DFT-r2SCAN gives SrCaIrRh3 (R3m) a volumetric mass density of 9.461 g/cc, a mean nearest-neighbour distance of 2.821 Å, an average distance d_avg from Ca to the 16 nearest atoms of 3.191 Å and an average distance d_avg from Sr to the 16 nearest atoms of 3.192 Å.
DFT-r2SCAN gives Ni5Pd3Au6Al2 (C2) a volumetric mass density of 13.40 g/cc, a mean nearest-neighbour distance of 2.608 Å, a lattice parameter a of 5.609 Å, a unit-cell parameter b of 14.58 Å, a length of lattice vector c of 5.601 Å and a conventional unit cell angle β of 90.53 deg.
DFT-PBEsol predicts that La2Al2Pb3Ge (P3m1) has a volumetric mass density of 7.747 g/cc, a mean nearest-neighbour distance of 2.942 Å, a lattice parameter a of 4.841 Å, a length of lattice vector c of 10.84 Å, an average distance d_avg from Ge to the 3 nearest atoms of 2.814 Å and an average distance d_avg from Pb to the 3 nearest atoms of 2.810 Å.
DFT-r2SCAN gives TaAg3 (P4/mmm) a volumetric mass density of 11.83 g/cc, a mean nearest-neighbour distance of 2.774 Å, an average distance d_avg from Ta to the 8 nearest atoms of 2.855 Å and an average distance d_avg from Ag to the 8 nearest atoms of 2.855 Å.
DFT-r2SCAN gives LaYPt4Ni6 (Immm) a volumetric mass density of 11.94 g/cc, a mean nearest-neighbour distance of 2.610 Å, a lattice parameter a of 5.114 Å, a unit-cell parameter b of 8.342 Å, a length of lattice vector c of 8.871 Å and an average distance d_avg from Y to the 18 nearest atoms of 3.178 Å.
DFT-HSE06 gives LaLuAl2O6 (P4/mmm) a volumetric mass density of 7.503 g/cc, a mean nearest-neighbour distance of 2.009 Å, an average distance d_avg from La to the 12 nearest atoms of 2.648 Å and an average distance d_avg from Lu to the 12 nearest atoms of 2.608 Å.
DFT-PBEsol predicts that Ti7Fe4Co2 (C2/m) has a volumetric mass density of 6.598 g/cc, a mean nearest-neighbour distance of 2.465 Å, a lattice parameter a of 8.460 Å, a unit-cell parameter b of 4.796 Å, a length of lattice vector c of 8.861 Å and a conventional unit cell angle β of 108.8 deg.
DFT-r2SCAN predicts that BaIrPtS6 (P312) has a volumetric mass density of 5.225 g/cc, a mean nearest-neighbour distance of 2.431 Å, a lattice parameter a of 6.153 Å, a length of lattice vector c of 6.951 Å and an average distance d_avg from S to the 2 nearest atoms of 2.345 Å.
DFT-r2SCAN predicts that Sr2LaIr6Si6 (Fmmm) has a volumetric mass density of 10.21 g/cc, a mean nearest-neighbour distance of 2.569 Å, a lattice parameter a of 5.845 Å, a unit-cell parameter b of 10.38 Å, a length of lattice vector c of 17.54 Å and an average distance d_avg from Sr to the 16 nearest atoms of 3.273 Å.
DFT-PBEsol predicts that YTi3O6 (R3) has a volumetric mass density of 4.940 g/cc, a mean nearest-neighbour distance of 2.007 Å, a lattice parameter a of 5.228 Å, a length of lattice vector c of 14.00 Å, an average distance d_avg from Ti to the 6 nearest atoms of 2.040 Å and an average distance d_avg from Y to the 6 nearest atoms of 2.254 Å.
DFT-r2SCAN gives ZnHg5Te6 (P31m) a volumetric mass density of 7.395 g/cc, a mean nearest-neighbour distance of 2.766 Å, a lattice parameter a of 7.941 Å, a length of lattice vector c of 7.541 Å, an average distance d_avg from Zn to the 4 nearest atoms of 2.664 Å and an average distance d_avg from Hg to the 4 nearest atoms of 2.847 Å.
HSE06+D3 predicts that ordered Al0.125In0.125Ga0.75Te0.5Se0.5 (P1) has a volumetric mass density of 5.006 g/cc, a mean nearest-neighbour distance of 2.528 Å, a lattice parameter a of 7.902 Å, a unit-cell parameter b of 7.907 Å, a length of lattice vector c of 8.803 Å and an average distance d_avg from In to the 4 nearest atoms of 2.721 Å.
DFT-r2SCAN gives ordered Ta0.5Nb0.5CrB2 (Cm) a volumetric mass density of 8.867 g/cc, a mean nearest-neighbour distance of 2.042 Å, a lattice parameter a of 8.879 Å, a unit-cell parameter b of 6.066 Å, a length of lattice vector c of 6.268 Å and a conventional unit cell angle β of 110.9 deg.
DFT-r2SCAN predicts that Rb2Tl3AgO2S (Pmm2) has a volumetric mass density of 5.954 g/cc, a mean nearest-neighbour distance of 2.545 Å, a lattice parameter a of 5.131 Å, a unit-cell parameter b of 5.407 Å, a length of lattice vector c of 9.610 Å and an average distance d_avg from Rb to the 2 nearest atoms of 2.765 Å.
DFT-r2SCAN gives Co2AuAgSn4 (C2/m) a volumetric mass density of 9.599 g/cc, a mean nearest-neighbour distance of 2.614 Å, a lattice parameter a of 12.85 Å, a unit-cell parameter b of 4.088 Å, a length of lattice vector c of 7.089 Å and a conventional unit cell angle β of 123.5 deg.
DFT-r2SCAN gives In2NbVO8 (I-4) a volumetric mass density of 6.153 g/cc, a mean nearest-neighbour distance of 1.879 Å, a lattice parameter a of 5.003 Å, a length of lattice vector c of 10.81 Å, an average distance d_avg from V to the 4 nearest atoms of 1.734 Å and an average distance d_avg from Nb to the 4 nearest atoms of 1.888 Å.
DFT-r2SCAN gives Al5InN5As (Cm) a volumetric mass density of 4.311 g/cc, a mean nearest-neighbour distance of 1.954 Å, a lattice parameter a of 5.648 Å, a unit-cell parameter b of 10.14 Å, a length of lattice vector c of 5.310 Å and a conventional unit cell angle β of 91.40 deg.
DFT-r2SCAN predicts that Pt2BiSbSe2 (Pm) has a volumetric mass density of 10.47 g/cc, a mean nearest-neighbour distance of 2.633 Å, an average distance d_avg from Sb to the 4 nearest atoms of 2.670 Å and an average distance d_avg from Bi to the 4 nearest atoms of 2.755 Å.
DFT-r2SCAN predicts that Mg6Zn2S3O2SeTe2 (Pmm2) has a volumetric mass density of 3.564 g/cc, a mean nearest-neighbour distance of 2.250 Å, a lattice parameter a of 4.075 Å, a unit-cell parameter b of 8.222 Å, a length of lattice vector c of 10.28 Å and an average Zn nearest-neighbor distance of 2.343 Å.
DFT-r2SCAN predicts that Ag5Cu3 (R-3m) has a volumetric mass density of 9.907 g/cc, a mean nearest-neighbour distance of 2.774 Å, a lattice parameter a of 5.597 Å, a length of lattice vector c of 13.53 Å and an average distance d_avg from Ag to the 12 nearest atoms of 2.786 Å.
DFT-HSE06 gives ordered Ba2Sn0.5Ge0.5O4 (Pm) a volumetric mass density of 5.505 g/cc, a mean nearest-neighbour distance of 2.059 Å, a lattice parameter a of 5.896 Å, a unit-cell parameter b of 8.296 Å, a length of lattice vector c of 6.019 Å and a conventional unit cell angle β of 117.1 deg.
DFT-HSE06 predicts that Cs2LiAgBr2Cl2 (Pmm2) has a volumetric mass density of 3.814 g/cc, a mean nearest-neighbour distance of 2.825 Å, a lattice parameter a of 5.023 Å, a unit-cell parameter b of 5.271 Å, a length of lattice vector c of 10.05 Å and an average Br nearest-neighbor distance of 2.618 Å.
DFT-PBEsol gives CrFeCo4 (P-1) (remark: doubtful) a volumetric mass density of 9.334 g/cc, a mean nearest-neighbour distance of 2.407 Å, a lattice parameter a of 4.621 Å, a unit-cell parameter b of 4.621 Å, a length of lattice vector c of 6.490 Å and an average distance d_avg from Cr to the 12 nearest atoms of 2.434 Å.
DFT-r2SCAN gives LiMgLa2Rh2Si4 (C222) a volumetric mass density of 5.660 g/cc, a mean nearest-neighbour distance of 2.618 Å, a lattice parameter a of 5.950 Å, a unit-cell parameter b of 10.39 Å, a length of lattice vector c of 5.955 Å and an average distance d_avg from Mg to the 4 nearest atoms of 2.565 Å.
DFT-r2SCAN predicts that Ti2O3 (Pbcn) has a volumetric mass density of 4.708 g/cc, a mean nearest-neighbour distance of 1.992 Å, a lattice parameter a of 7.471 Å, a unit-cell parameter b of 5.169 Å, a length of lattice vector c of 5.251 Å and an average distance d_avg from Ti to the 6 nearest atoms of 2.054 Å. Experiment gives Ti2O3 (hexagonal, R-3c) a density of 4.6 g/cm³ (theoretical density).
DFT-r2SCAN gives ordered Sr0.5Ca0.5Cu2Al3 (P6/mmm) a volumetric mass density of 4.321 g/cc, a mean nearest-neighbour distance of 2.660 Å, a lattice parameter a of 5.435 Å, a length of lattice vector c of 8.168 Å, an average distance d_avg from Sr to the 18 nearest atoms of 3.321 Å and an average distance d_avg from Ca to the 18 nearest atoms of 3.303 Å.
DFT-r2SCAN predicts that SnP2 (Pa-3) has a volumetric mass density of 4.754 g/cc, a mean nearest-neighbour distance of 2.318 Å, a lattice parameter a of 6.320 Å and an average P nearest-neighbor distance of 2.133 Å.
DFT-r2SCAN predicts that Ba8LaYO10 (P4) has a volumetric mass density of 6.191 g/cc, a mean nearest-neighbour distance of 2.507 Å, a lattice parameter a of 8.550 Å, a length of lattice vector c of 5.454 Å, an average distance d_avg from La to the 5 nearest atoms of 2.490 Å and an average distance d_avg from Y to the 5 nearest atoms of 2.296 Å.
DFT-HSE06 predicts that Ta2O3 (R-3) has a volumetric mass density of 10.03 g/cc, a mean nearest-neighbour distance of 2.020 Å, a lattice parameter a of 8.048 Å, a length of lattice vector c of 14.52 Å and an average distance d_avg from Ta to the 5 nearest atoms of 2.118 Å.
DFT-r2SCAN gives Ca3Hg2P4 (C2/m) a volumetric mass density of 5.355 g/cc, a mean nearest-neighbour distance of 2.629 Å, a lattice parameter a of 15.45 Å, a unit-cell parameter b of 4.260 Å, a length of lattice vector c of 6.604 Å and a conventional unit cell angle β of 113.0 deg.
DFT-r2SCAN predicts that Sr2GaSiN (P21/m) has a volumetric mass density of 4.116 g/cc, a mean nearest-neighbour distance of 2.284 Å, a lattice parameter a of 6.910 Å, a unit-cell parameter b of 4.033 Å, a length of lattice vector c of 8.767 Å and a conventional unit cell angle β of 108.6 deg.
DFT-PBEsol gives CdSn8 (I4/mmm) a volumetric mass density of 7.591 g/cc, a mean nearest-neighbour distance of 3.241 Å, a lattice parameter a of 10.38 Å, a length of lattice vector c of 4.315 Å and an average distance d_avg from Sn to the 12 nearest atoms of 3.331 Å.